Compound	System	Theory	Remark	Fermi-referenced Ir 4f7/2 XPS binding energy calibrated to a single measured peak [eV]	Ir 4f7/2 relative binding energy (substrate line set to zero) [eV]
bare Ir(111)	surface Ir atom (bonded to 9 Ir, and to Cl and Si of the adsorbate; 0.1 Å above the adsorbate-free surface's top heavy atom) beside reacted Si2Cl6 (split into Cl2Si (on Ir), Cl3Si (on Ir) and Cl (on Ir)), coverage 0.98 per nm²	RPBE ΔSCF on r2SCAN+rVV10 geometries	its lab check passed, but had no case like this; other products may be lower	60.47	-0.34